DFT results

| crystal | theory | shortest distance to an Ag atom at the transition state of the lowest-barrier hop [Å] | height above the topmost atom of the clean surface at the saddle point of the lowest-barrier hop [Å] | Bader charge at the transition state for the most favourable hop [e] | abs(μ_spin) on the adatom (Hirshfeld, easiest-hop saddle) [μ_B] |
|---|---|---|---|---|---|
| single S adatom on the Ag(100) surface | r2SCAN+rVV10 | 2.36 | 1.76 | -0.63 | 0.00 |